Calculated properties

Formula & Space group & Case & Theory & Remark & Result \\
\hline
adsorbate-free Cu (100) facet & - & C atom (in C2H5Zn; bonded to 2 H, C and Zn) of the adsorbed product of the step ZnEt2 → ZnEt* + Et*, coverage 0.99 per nm² & r2SCAN ΔSCF on r2SCAN+rVV10 geometries & not checked against measurements; the product may have lower forms & core-level C 1s binding-energy shift (relative to C bonded to 2 H, C and Zn in gaseous ZnEt2, after adding the adsorbate-free surface's work function) -1.76 eV; initial-state part of the C 1s shift (relative to C bonded to 2 H, C and Zn in gaseous ZnEt2, after adding the adsorbate-free surface's work function) 0.53 eV; final-state (screening) part of the C 1s shift (relative to C bonded to 2 H, C and Zn in gaseous ZnEt2, after adding the adsorbate-free surface's work function) -2.29 eV \\
a-InGaZnO₄ obtained at a quenching rate of 3 K ps⁻¹ & - & In atom (neighbours O at 2.02, 2.02, 2.07 and 2.16 Å; nearest metal Ga at 2.99 Å; 2.36 Å from the defect) at an O vacancy (charge +2; the missing O was bonded to 2 In, 1 Ga and 1 Zn; nearest metals Zn at 2.3 Å, Ga at 2.3 Å, In at 2.4 Å, In at 2.4 Å and Zn at 3.7 Å) & r2SCAN ΔSCF & not checked against measurements; a learned potential made the glass; without the cell's charged background, about 0.2 eV higher per unit of positive charge & In 3d XPS binding energy shift vs. the mean over In atoms in the defect-free film 0.27 eV \\
amorphous Si₃N₄ with surface NH₂ (4.3 nm⁻²) and NH (4.3 nm⁻²) & - & band of the Si-N stretch of NH2 bonded to Si (mixed with the wag of NH2 bonded to Si; the lower in wavenumber of 2 such; one mode per cell) at the reacting site before the step N-H* + SiMe3(NMe2) → N-SiMe3* + HNMe2, 1.2 nm² cell & GGA-PBEsol & one small patch, and a learned potential made the glass & average bond length for the stretching mode 1.748 Å \\
freestanding (011)-oriented ZrO₂ thin film 6 cation layers thick, cut from the ferroelectric orthorhombic Pca2_1 phase & - & polar axis c, bare & r2SCAN+rVV10 & the same calculation in HSE06 missed its lab check; it may have no barrier to the lower form; only metastable; the k-mesh can miss a band edge & depth of the bulk valence band maximum below the vacuum level of the positive polar face 5.95 eV; IE from the bulk valence band edge (P⁻ face) 7.02 eV \\
gaseous Sn(NMe2)4 & - & name: tetrakis(dimethylamido)tin (TDMASn) & binary-encounter-Bethe (BEB) theory on G0W0 levels//ωB97X-D3(BJ) & this method missed its lab check & maximum of the total ionization cross section σ_ion(E) for electron collisions 39.1 Å² \\
added Co atom in a-GeSe & - & charge +1, Fermi level at mid-gap, mean over cells' lowest sites & r2SCAN+rVV10 on r2SCAN geometries & not checked against measurements; a learned potential made the glass; charge or spin leaves the guest in some cells & E_sol (ref. bulk Co) -0.01 eV; E_sol (ref. free Co atom) -4.90 eV \\
AlH(CH3)2 adsorbed on Al-terminated RuAl(100) precovered with 2.5 Me-amd per nm² & - & 1.61 nm² cell, Me-amd: N,N'-dimethylacetamidinate & r2SCAN+rVV10//rev-vdW-DF2 & the same calculation in rev-vdW-DF2 missed its lab check on clean surfaces; the clean surface's cell may differ in width & ΔE_ads relative to the clean surface (positive = weaker adsorption) 0.22 eV \\
α-Al2O3 & R-3c & N on O's site next to Si on Al's site, charge +1, spin 1/2, about C1 symmetry, nucleus: Al with 5 O at 1.86 to 1.97 Å and 1 N at 1.93 Å, 1.93 Å from the atom with the most spin & HSE & the isotropic part lacks core polarization & aluminum-27 A-tensor principal value closest to zero -17.7 MHz; aluminum-27 A-tensor principal value ranked second by magnitude -21.6 MHz; principal ²⁷Al hyperfine coupling of largest magnitude -21.7 MHz \\
atomic O adsorbed on Al/Rh-terminated RhAl(110) precovered with 6.9 Al(CH3) per nm² & - & 1.01 nm² cell & rev-vdW-DF2 & an adsorbed state may be short-lived & shortest adsorbate-to-substrate O–Al bond distance 1.75 Å; shortest adsorbate-to-substrate O–Rh bond distance 2.30 Å \\
gas-phase protolysis Ni(CH2CHCH2)Cp + (CH3)3CNH2 → Ni((CH3)3CNH)Cp + CH3CHCH2 & - & - & PBE0-D3(BJ)//ωB97X-D3(BJ) & the same calculation in ωB97M-V missed its lab check on activation energies & ΔH‡ (298 K, triplet path, vs. separated reactants) 72.8 kJ mol⁻¹ \\
hexagonal BN & - & defect pair of C incorporated on the B sublattice and a vacant N site, at the measured lattice, charge -1, spin 1/2, about C1 symmetry, nucleus: B with 2 N at 1.44 to 1.54 Å and 1 C at 1.71 Å, 1.71 Å from the atom with the most spin & PBEsol on HSE06 geometries & this charge is never the stable one & isotropic ¹¹B hyperfine coupling constant -17.9 MHz; ¹¹B anisotropic hyperfine constant b (A∥ = a + 2b) 2.13 MHz; CQ(¹¹B) 3.10 MHz; atomic spin population (Voronoi partitioning) 0.045 electrons \\
amorphous oxide of In and Zn in the atomic ratio 1:5 & - & O atom (bonded to 1 In and 3 Zn; 2.97 Å from the defect) at an O vacancy holding one H (charge +1; as H on metal; the missing O was bonded to 2 In and 2 Zn; nearest metals Zn at 2.0 Å, Zn at 2.0 Å, In at 2.2 Å, In at 2.9 Å and Zn at 3.2 Å) & r²SCAN & such values missed their lab check; a learned potential made the glass & oxygen-17 quadrupolar coupling C_Q -3.29 MHz; quadrupolar asymmetry parameter ηQ 0.74 \\
O vacancy near the interface of the (001) face of monoclinic HfO₂ on amorphous SiO₂ & - & 6.2 Å into the amorphous SiO2 from interface 1 & HSE & one site in one model; one charge is only metastable; includes a wider rearrangement of the stack; this method missed its lab check & (+2/+1) charge transition level above the VBM of monoclinic HfO₂ 6.31 eV \\
In-Ga-Zn oxide (amorphous, 1:1:2 metal atomic ratio) & - & Ga atom (bonded to 5 O; 3.72 Å from the defect) at interstitial H (charge -1; as a hydroxyl; nearest metals Zn at 2.4 Å, Zn at 2.5 Å, Zn at 2.6 Å, Zn at 2.7 Å and In at 2.8 Å) & LAK on r2SCAN geometries & such values missed their lab check; a learned potential made the glass; it may ionize in a larger cell; metals trap two of the electrons, and in HSE06 such forms are almost never as stable as charge +1 & ⁷¹Ga NMR quadrupolar coupling parameter C_Q -19.1 MHz \\
perovskite SrHfO3 with 1 Zn for Hf and 2 Nb for Hf in 8 formula units & - & lowest arrangement found, stress-free, space group P-1 & r2SCAN+rVV10 & not checked against measurements & VBM O fraction 0.72; VBM Zn fraction 0.24; relative contribution of Nb orbitals to the CB edge 0.61; relative contribution of Hf orbitals to the CB edge 0.22; relative contribution of O orbitals to the CB edge 0.14 \\
amorphous Ga-Zn oxide (Ga:Zn = 1:1) & - & O atom (bonded to 2 Ga and 1 Zn; 3.78 Å from the defect) at interstitial H (charge -1; as a hydroxyl; nearest metals Zn at 2.4 Å, Zn at 2.4 Å, Zn at 2.6 Å, Zn at 2.7 Å and Zn at 3.2 Å) & r²SCAN & such values missed their lab check; a learned potential made the glass; metals trap two of the electrons; includes a lasting rearrangement of the glass & oxygen-17 quadrupolar coupling C_Q 5.87 MHz; quadrupolar asymmetry parameter ηQ 0.79 \\
F-covered W(100) at a coverage of 2.5 F atoms/nm², starting from the clean surface & - & 0.80 nm² cell & r2SCAN+rVV10 & r2SCAN+rVV10's magnetism here may be an artefact; this method missed its lab check on level shifts & Φ 4.84 eV; change in work function from the unmodified surface 0.41 eV \\
gas-phase ligand-exchange reaction RhHF₅ + BH₃ → RhH₂F₄ + BH₂F & - & - & ωB97M-V//ωB97X-D3(BJ) & not checked against measurements; a species has a lower, rearranged form; a species is a high-lying quartet, not what would really form & reaction enthalpy ΔHr (298 K) -230.2 kJ mol⁻¹; reaction Gibbs energy ΔrG at 100 °C and 1 bar -238.7 kJ mol⁻¹; reaction Gibbs energy ΔrG at 200 °C and 1 bar -241.4 kJ mol⁻¹; reaction Gibbs energy ΔrG at 300 °C and 1 bar -244.2 kJ mol⁻¹; reaction Gibbs energy ΔrG at 400 °C and 1 bar -247.2 kJ mol⁻¹ \\
NTi & Fm-3m, no. 225 & Cd in solid solution, rich limits set by the pure elements or spontaneous vacancies, ignoring other compounds & PBEsol on r2SCAN geometries & the same calculation in r2SCAN missed its lab check & activation energy for Ti-vacancy-mediated diffusion at equilibrium under Ti-rich conditions, referenced to the most stable site 6.17 eV; equilibrium activation energy Q for diffusion via N vacancies in the Ti-rich limit, measured from its lowest-energy site 5.20 eV; equilibrium activation energy Q for diffusion via Ti vacancies in the N-rich limit, measured from its lowest-energy site 3.64 eV; activation energy for N-vacancy-mediated diffusion at equilibrium under N-rich conditions, referenced to the most stable site 12.82 eV \\
sublimation Fe2(hmds)2(NHtBu)2(s) → Fe2(hmds)2(NHtBu)2(g) & - & molecular crystal, space group P21/c, 2 formula units per primitive cell, an ordered model of a disordered crystal & PBE0-D4//rev-vdW-DF2 & the same calculation in rev-vdW-DF2 missed its lab check on differences between like compounds; the crystal's bond lengths may be wrong, to judge by measurements & static sublimation energy without vibrational contributions 122.5 kJ mol⁻¹; approximate solid-to-gas enthalpy change at 298 K (static energy change − 2RT) 117.6 kJ mol⁻¹; D4 dispersion correction to the static sublimation energy 145.8 kJ mol⁻¹ \\
free-standing (101)-oriented anatase TiO₂ film (I41/amd, 6 cation layers thick) & - & 2×1 cell, bare, doped with 1 Y for Ti and 1 interstitial H per 39 Å² cell, dopants in the middle layers & r2SCAN+rVV10 & not checked against measurements & average bond-vector distortion on doping, cation layer 1 from the surface, two-face average 0.03 Å; average bond-vector distortion on doping, cation layer 2 from the surface, two-face average 0.07 Å; average bond-vector distortion on doping, cation layer 3 from the surface, two-face average 0.14 Å \\
amorphous oxide of In and Ga in the atomic ratio 1:5 & - & O atom (neighbours Ga at 1.84 Å (which has 4 O), Ga at 1.89 Å (3 O), In at 2.48 Å (6 O); 2.78 Å from the defect) at interstitial H (charge -1; as H on metal; nearest metals Ga at 1.6 Å, Ga at 2.9 Å, In at 3.4 Å, In at 3.4 Å and Ga at 3.5 Å) & r²SCAN & not checked against measurements; a learned potential made the glass; usually not the lowest form at this charge; without the cell's charged background, about 0.2 eV higher per unit of positive charge; with the core hole its sign may differ & O 1s binding energy shift in the initial-state approximation, relative to the O mean in the pristine film -0.07 eV; O 1s binding energy shift without final-state effects, relative to the same atom in the absence of the defect -0.27 eV \\
Ag(111)/w-Ga₀.₆₇Sc₀.₃₃N(0001)/Ag(111) capacitor in short circuit & - & 8 cation planes thick, ordered alloy with zigzag chains of the rarer cation, fcc Ag strained to fit the film, abrupt single-domain model, at the interface that the polarization points away from & r2SCAN+rVV10 & not checked against measurements & Sc(film)–Ag(electrode) contacts per unit interface area 10.6 per nm²; closest Sc(film)···Ag(electrode) contact 2.96 Å; average Sc(film)–Ag(electrode) contact distance 3.23 Å \\
[MoO(OH)₃(H₂O)](aq) + C₂H₄O₂ ⇌ [MoO(C₂H₃O₂)(OH)₂(H₂O)₂](aq) & - & ligand, in any protonation state: acetate & ωB97M-V/C-PCM//B3LYP-D4 with no outer waters & not checked against measurements, and ωB97M-V/SMD's mean absolute error on binding constants is 9.3 log units & log Keq at 25 °C 0.7 \\